Simulation summary

Compound  Case  Theory  Remark  Result
cleavage of the Ge–O bond by aqueous F⁻ in the Ge(OH)3-OGe(OH)3 cluster model of GeO2  with 1 more explicit water and 1 M etchant, adduct-forming associative path  ωB97M-V/SMD//B3LYP-D4  this method missed its lab check; with so few waters the barrier may be far off  activation free energy at 25 °C (largest rise from the reactants or any earlier minimum) 61.1 kJ/mol; log10 of the per-bond transition state theory rate in s⁻¹ at 25 °C in 1 M etchant 2.1
the aqueous cleavage of the Si-H bond of SiH(SiH3)2-H (a cluster model of silicon) by OH⁻  2 further explicit waters, etchant at 1 mol/L, associative path  r²SCAN-D4/SMD//B3LYP-D4  this method missed its lab check; rough, as its top isn't a saddle  activation free energy at 25 °C (largest rise from the reactants or any earlier minimum) 47.4 kJ/mol; log10 of the per-bond transition state theory rate in s⁻¹ at 25 °C in 1 M etchant 4.5
aqueous oxidation of the Si-H bond of SiH(CH3)2-H (a cluster model of hydrogen-rich SiC or SiCO) by HO2⁻  extra explicit H2O: 3, etchant: 1 mol/L, path: alternative to lowest found, mechanism: multistep oxidation  ωB97M-V/SMD//B3LYP-D4  this method missed its lab check  activation free energy at 25 °C (largest rise from the reactants or any earlier minimum) 90.7 kJ/mol
aqueous Cd-Se scission with HBr as the etching species (Cd(OH)(H2O)2-SeH cluster for CdSe)  3 more waters included explicitly, 1 mol dm⁻³ etchant with its components already associated, metal first takes up the new ligand  r²SCAN-D4/SMD//B3LYP-D4  this method missed its lab check; the metal has fewer neighbors than in many solids, so may react far more easily than its film; the metal may hold too few waters; ωB97M-V's barriers on metals are below measured ones  activation free energy at 25 °C (largest rise from the reactants or any earlier minimum) 50.6 kJ/mol; common logarithm of the transition-state theory (TST) rate per bond per second with 1 molar pre-associated etchant at 25 °C 3.9
acid hydrolysis of the In–P bond in the InP cluster model In(OH)2(H2O)-PH2 by aqueous H3O⁺  extra explicit H2O: 4, etchant: 1 mol/L, reaction type: hydrolysis  ωB97M-V/SMD//B3LYP-D4  this method missed its lab check; the metal has fewer neighbors than in many solids, so may react far more easily than its film; the metal may hold too few waters; ωB97M-V's barriers on metals are below measured ones  activation free energy at 25 °C (largest rise from the reactants or any earlier minimum) 95.9 kJ/mol; log10 of the per-bond transition state theory rate in s⁻¹ at 25 °C in 1 M etchant -4.0
the aqueous cleavage of the Ge-Si bond of GeH2(SiH3)-SiH3 (a cluster model of SiGe) by HF2⁻  no further explicit waters, etchant at 1 mol/L, an alternative to the lowest path found, associative path  ωB97M-V/C-PCM//B3LYP-D4  this method missed its lab check; with so few waters the barrier may be far off; ωB97M-V's barriers for Ge and SiGe are far above those from measured etch rates  activation free energy at 25 °C (largest rise from the reactants or any earlier minimum) 145.9 kJ/mol
aqueous cleavage of the Sn-O bond of Sn(CH3)2(OH)-OSn(OH)2CH3 (a cluster model of a tin-oxo resist) by acid hydrolysis with H3O⁺  extra explicit H2O: 3, etchant: 1 mol/L, reaction type: hydrolysis  ωB97M-V/C-PCM//B3LYP-D4  this method missed its lab check; rough, as its top isn't a saddle; the metal has fewer neighbors than in many solids, so may react far more easily than its film; the metal may hold too few waters; ωB97M-V's barriers on metals are below measured ones; forms with a further bridge, which can be much lower, were left out  activation free energy at 25 °C (largest rise from the reactants or any earlier minimum) 40.7 kJ/mol; log10 of the per-bond transition state theory rate in s⁻¹ at 25 °C in 1 M etchant 5.7
aqueous Ge(SiH3)(OH)2-SiH3 + OH⁻ reaction (Ge–Si cleavage, SiGe cluster model)  with 1 more explicit water and 1 M etchant, adduct-forming associative path  LC-ωPBE-D3(BJ)/SMD//B3LYP-D4  this method missed its lab check; with so few waters the barrier may be far off; ωB97M-V's barriers for Ge and SiGe are far above those from measured etch rates  activation free energy at 25 °C (largest rise from the reactants or any earlier minimum) 72.4 kJ/mol; log10 of the per-bond transition state theory rate in s⁻¹ at 25 °C in 1 M etchant 0.1
the aqueous cleavage of the Si-O bond of SiF3-OAl(OH)2(H2O) (a cluster model of a silicate of Al) by F⁻  3 further explicit waters, etchant at 1 mol/L, an alternative to the lowest path found, associative path  ωB97M-V/C-PCM//B3LYP-D4  this method missed its lab check; the metal has fewer neighbors than in many solids, so may react far more easily than its film; the metal may hold too few waters; forms with a further bridge, which can be much lower, were left out  activation free energy at 25 °C (largest rise from the reactants or any earlier minimum) 38.6 kJ/mol
aqueous-phase Si–Cl bond breaking by F⁻ attack on a Si(SiH3)3–Cl cluster representing silicon after halogen etching  microsolvated by 4 extra waters, 1 mol/L etchant, associative route  PBE0-D3(BJ)/SMD//B3LYP-D4  this method missed its lab check; rough, as its top isn't a saddle  activation free energy at 25 °C (largest rise from the reactants or any earlier minimum) 32.8 kJ/mol; log10 of the per-bond transition state theory rate in s⁻¹ at 25 °C in 1 M etchant 7.1
aqueous Si(OH)2F-OSi(OH)3 + HF2⁻ reaction (Si–O cleavage, SiO2 cluster model)  microsolvated by 2 extra waters, 1 mol/L etchant, associative route  ωB97M-V/C-PCM//B3LYP-D4  this method missed its lab check  activation free energy at 25 °C (largest rise from the reactants or any earlier minimum) 40.5 kJ/mol; log10 of the per-bond transition state theory rate in s⁻¹ at 25 °C in 1 M etchant 5.7
Si–C bond cleavage in the SiC or SiCO cluster model Si(OH)3-CH2SiH3 by HF in aqueous solution  1 M etchant, 6 more waters treated explicitly, associative channel, distinct from the lowest-lying path found  ωB97M-V/SMD//B3LYP-D4  this method missed its lab check  activation free energy at 25 °C (largest rise from the reactants or any earlier minimum) 171.8 kJ/mol